Task: estimate the EAM (force field) result for Ta4Co3 intermetallic in P6/mmm, No. 191.
Answer: shear modulus (VRH average) 44.37 GPa, Hill-averaged Young's modulus 121.5 GPa, single-crystal elastic constant C11 247.7 GPa, single-crystal elastic constant C12 126.0 GPa, single-crystal elastic constant C13 86.23 GPa and single-crystal elastic constant C33 295.2 GPa

Q: What does PET-OMAD-S (machine-learned potential) give for scandium bismuth oxide (ScBiO4) in Cmmm, No. 65?
A: The shear modulus (VRH average) is 67.46 GPa, the Hill-averaged Young's modulus is 176.4 GPa, the ν_H is 0.307, the polycrystalline longitudinal elastic wave velocity v_l is 5.957 km/s, the polycrystalline transverse sound velocity is 3.140 km/s and the elastic Debye temperature θ_D is 446.1 K.

Task: estimate the PET-OMAD-S (machine-learned potential) result for thallium tin cadmium telluride (Tl2SnCd2Te4) in C2/m, No. 12.
Answer: shear modulus (VRH average) 13.30 GPa, Hill-averaged Young's modulus 33.74 GPa, ν_H 0.269, polycrystalline longitudinal elastic wave velocity v_l 2.390 km/s, polycrystalline transverse sound velocity 1.344 km/s and elastic Debye temperature θ_D 140.8 K

Task: estimate the PET-OMAD-S (machine-learned potential) result for Ga3Al2P4Sb in R3m, No. 160.
Answer: shear modulus (VRH average) 36.84 GPa, Hill-averaged Young's modulus 94.43 GPa, single-crystal elastic constant C11 125.7 GPa, single-crystal elastic constant C12 49.27 GPa, single-crystal elastic constant C13 39.15 GPa and single-crystal elastic constant C33 142.7 GPa

Task: estimate the GGA-PBEsol result for NaZnAsO4 in I-4, No. 82.
Answer: shear modulus (VRH average) 16.14 GPa, Hill-averaged Young's modulus 43.67 GPa, single-crystal elastic constant C11 79.93 GPa, single-crystal elastic constant C12 38.35 GPa and single-crystal elastic constant C13 42.18 GPa

Task: estimate the GGA-PBEsol result for GaBiTeSe in Cm, No. 8.
Answer: shear modulus (VRH average) 25.74 GPa, Hill-averaged Young's modulus 62.74 GPa, highest phonon frequency at q = 0 for the cell used in the calculation 130.3 cm-1, alloy formation enthalpy from the R-3m parent compounds GaBiTe2 and GaBiSe2 12.72 meV atom⁻¹, ν_H 0.219 and polycrystalline longitudinal elastic wave velocity v_l 3.118 km/s

Task: estimate the PET-OMAD-S (machine-learned potential) result for strontium calcium gold antimonide (Sr3CaAu2Sb2) in P-4m2, No. 115.
Answer: shear modulus (VRH average) 23.98 GPa, Hill-averaged Young's modulus 60.74 GPa, highest phonon frequency at q = 0 for the cell used in the calculation 173.3 cm-1, alloy formation enthalpy from the Fm-3m parent compounds Sr2AuSb and Ca2AuSb 7.702 meV atom⁻¹, ν_H 0.267 and polycrystalline longitudinal elastic wave velocity v_l 3.296 km/s

Task: estimate the Stillinger-Weber (force field) result for CdHg3Te3Se in Cm, No. 8.
Answer: shear modulus (VRH average) 16.84 GPa, Hill-averaged Young's modulus 44.88 GPa, highest phonon frequency at q = 0 for the cell used in the calculation 218.5 cm-1, alloy formation enthalpy from the I-42m parent compounds CdHg3Se4 and CdHg3Te4 4.912 meV atom⁻¹, ν_H 0.332 and polycrystalline longitudinal elastic wave velocity v_l 2.976 km/s

Q: What does GGA-PBEsol give for Cs2Mg2CuAgSe4 in C2/m, No. 12?
A: The shear modulus (VRH average) is 10.49 GPa, the Hill-averaged Young's modulus is 27.08 GPa, the highest phonon frequency at q = 0 for the cell used in the calculation is 335.8 cm-1, the ν_H is 0.290, the polycrystalline longitudinal elastic wave velocity v_l is 2.752 km/s and the polycrystalline transverse sound velocity is 1.495 km/s.

Q: What does PET-OMAD-S (machine-learned potential) give for MgCu2GeTe2Se2 in Fmm2, No. 42?
A: The shear modulus (VRH average) is 19.46 GPa, the Hill-averaged Young's modulus is 52.14 GPa, the highest phonon frequency at q = 0 for the cell used in the calculation is 263.5 cm-1, the alloy formation enthalpy from the I-42m parent compounds MgCu2GeSe4 and MgCu2GeTe4 is 13.01 meV atom⁻¹, the ν_H is 0.340 and the polycrystalline longitudinal elastic wave velocity v_l is 3.891 km/s.

Task: estimate the MACE-MPA-0 (machine-learned potential) result for ScPd2Zn3 intermetallic in P4mm, No. 99.
Answer: shear modulus (VRH average) 24.22 GPa, Hill-averaged Young's modulus 66.40 GPa, single-crystal elastic constant C11 94.64 GPa, single-crystal elastic constant C12 88.20 GPa, single-crystal elastic constant C13 68.10 GPa and single-crystal elastic constant C33 132.7 GPa

Task: estimate the GGA-PBEsol result for RbNaTl2BrCl3 in Pm, No. 6.
Answer: shear modulus (VRH average) 6.36 GPa, Hill-averaged Young's modulus 16.89 GPa, ν_H 0.328, polycrystalline longitudinal elastic wave velocity v_l 2.327 km/s and polycrystalline transverse sound velocity 1.176 km/s